clean W(110), TaCl5 adsorbed on a full inhibitor layer of butanethiol (bound by BuSH → C4H9S* + ½ H2; 6.1 per nm²), A = 1.48 nm², P = 10 Pa; transition-state theory on r²SCAN+rVV10 (remark: not checked against measurements; with estimated vibrations); log10 of the equilibrium fractional coverage by the intact molecule, ignoring reactions (400 °C): -8.6
hydroxylated monoclinic HfO2(-111), with 2.3 terminal OH and 2.3 bridging OH per nm², HfCl4 adsorbed on a full inhibitor layer of butanethiol (bound by BuSH + OH* → C4H9S* + H2O; 3.8 per nm²), less one molecule per cell,, 1.31 nm² cell, gas at 10 Pa; transition-state theory on HSE06-D3(BJ)//r²SCAN+rVV10 (remark: not checked against measurements; with estimated vibrations); log10 of the equilibrium fractional coverage by the intact molecule, ignoring reactions (250 °C): 0.0